{"compound": "homogeneous gas-phase protolytic reaction between SiHBr3 and H2 producing SiH2Br2 and HBr", "method": "ωB97X-D3(BJ)", "d(Si-Br) for the reacting bond of reactant 1 [angstrom]": 2.19, "Mayer bond order of the reacting Si-Br bond in the first reactant": 1.22, "Si Hirshfeld charge (first reactant) [e]": 0.28, "bond length r(H–H) for the reacting bond of reactant 2 [angstrom]": 0.76, "Mayer bond order (MBO) of the second reactant's reacting H–H bond": 1.00}